## ordered Cd₀.₆₂₅Hg₀.₂₅Zn₀.₁₂₅S (P1), neutral native Cd interstitial (Cdᵢ), calculated in a cell of 32 atoms
HSE06 hybrid DFT results
computed largest gap near E_F: 1.025 eV
computed HOMO-LUMO gap: 1.025 eV

## Zr₄CuSe₄S₄(001) surface (F-43m), 10.4 Å thin film
DFT (PBEsol) results
surface energy per unit area: 0.50 J m-2

## Zn₆S₅Se (Pm), neutral missing S atom (V_S) (site 4 of 5), relative to the pure elements, supercell of 24 atoms
mBEEF results
remark: doubtful: it includes the strain energy of another functional's geometry
defect formation energy: 4.15 eV

## Ta-Ti-W-Ru compound Ta₃Ti₂WRu₆ (Imm2)
HSE06 hybrid DFT results
average volume per atom: 15.0 Å³ per atom